α-stannous oxide (P4/nmm, tetragonal), V_O-In_Sn complex, charge +1, atom: In with 3 O at 2.28 to 2.41 Å, part of the defect by r2SCAN -> ground-state partial charge on indium from Bader analysis 0.76 e
(111) facet of In2O3 in the bixbyite structure, hydroxylated to 3.4 bridging OH per nm², surface In atom (bonded to 5 O; 1.5 Å below the adsorbate-free surface's top heavy atom) beside the adsorbed product of the step O-GaMe2* + H2O → O-GaMe(OH)* + CH4 (earlier: GaMe3 binds at O-H and loses Me as CH4), 0.56 nm⁻² coverage by r²SCAN on r²SCAN+rVV10 geometries (remark: the product may have lower forms) -> initial-state Bader charge of In (no core hole) 1.88 e, In Bader charge (core-hole state, incl. hole charge) 2.28 e
RuTi (Pm-3m), In migration by the vacancy mechanism, on Ru's site, paired with a vacancy of Ru by r2SCAN (remark: a structure wasn't relaxed in its final electronic state) -> net Bader charge of the In atom in the transition state -0.65 e, local magnetic moment on In in the transition state 0 Bohr magnetons, saddle-point relaxation volume 9.1 Å3, closest In-Ti contact in the saddle-point configuration 2.74 Å, closest In-Ru contact in the saddle-point configuration 3.00 Å
ZB indium(III) phosphide, V_P-Mg_In complex, q = 0 by r2SCAN (remark: the vacancy's electrons may be shared out unevenly) -> average Bader charge of 2 In atoms 2.9 Å from the defect center 0.53 e, average Bader charge of 3 P atoms 3.1 Å from the defect center -1.11 e, net atomic charge from Bader analysis for one In atom 3.6 Å from the center of the defect 0.74 e, average Bader charge of 2 P atoms 4.2 Å from the defect center -0.81 e, average Bader charge of 2 P atoms 4.3 Å from the defect center -0.82 e, net atomic charge from Bader analysis for one P atom 4.4 Å from the center of the defect -0.81 e
hydroxylated anatase TiO2(001), with 4.7 terminal OH per nm², In atom (bonded to 3 C, and to O of the surface) of intact adsorbed InMe3, coverage 0.78 per nm² by r²SCAN on r²SCAN+rVV10 geometries (remark: the real surface's full reconstruction is left out) -> initial-state Bader charge of In (no core hole) 1.28 e, In Bader charge (core-hole state, incl. hole charge) 1.67 e, change in adsorbate Bader electron population from the ground state to the core-hole state (overestimates electron transfer) 0.12
OsAl (Pm-3m, cubic), In diffusion by exchange with a vacancy, substitutional on the Os site, paired with V_Os by r2SCAN -> net Bader charge of the In atom in the transition state -0.17 e, local magnetic moment on In in the transition state 0 Bohr magnetons, saddle-point relaxation volume 10.1 Å3, closest In-Al contact in the saddle-point configuration 2.75 Å, closest In-Os contact in the saddle-point configuration 2.90 Å
NbSi2 (P6222), In on Nb's site by r2SCAN -> In Bader charge 0.53 e, μ(In) 0 Bohr magnetons, defect relaxation volume 7.5 Å3, nearest In–Si separation 2.72 Å, nearest In–Nb separation 3.23 Å
nickel disilicide (Fm-3m, cubic), In interstitial migration by r2SCAN -> net Bader charge of the In atom in the transition state 0.54 e, local magnetic moment on In in the transition state 0 Bohr magnetons, saddle-point relaxation volume 34.5 Å3, closest In-Ni contact in the saddle-point configuration 2.41 Å, closest In-Si contact in the saddle-point configuration 2.52 Å
WN (Pm-3m), In migration by the interstitial mechanism by r2SCAN -> net Bader charge of the In atom in the transition state 0.14 e, local magnetic moment on In in the transition state 0 Bohr magnetons, saddle-point relaxation volume 23.3 Å3, closest In-W contact in the saddle-point configuration 2.44 Å, closest In-N contact in the saddle-point configuration 2.86 Å
titanium diboride (P6/mmm, hexagonal), In interstitial migration by r2SCAN -> net Bader charge of the In atom in the transition state 0.26 e, local magnetic moment on In in the transition state 0 Bohr magnetons, saddle-point relaxation volume 28.7 Å3, closest In-B contact in the saddle-point configuration 2.07 Å, closest In-Ti contact in the saddle-point configuration 2.22 Å
hydroxylated α-cristobalite SiO2(101) (single silanols, 4.9 OH/nm²), In atom (bonded to 3 I, and to O of the surface) of intact adsorbed InI3, 0.61 nm⁻² coverage by r²SCAN on r²SCAN+rVV10 geometries -> initial-state Bader charge of In (no core hole) 1.25 e, In Bader charge (core-hole state, incl. hole charge) 1.46 e, change in adsorbate Bader electron population from the ground state to the core-hole state (overestimates electron transfer) 0.09
single interstitial In atom in a-Ti38B25N37, relaxed from the largest voids, site-averaged by r2SCAN (remark: a learned potential made the glass) -> Bader charge of In at the saddle point of the lowest-barrier hop 0.50 e, QTAIM atomic volume of In at the saddle point of the hop with the smallest migration barrier 18.8 Å3, atomic magnetic moment of In at the saddle of the minimum-barrier hop 0 Bohr magnetons, nearest-neighbour distance of In at the saddle point of the lowest-barrier hop 2.23 Å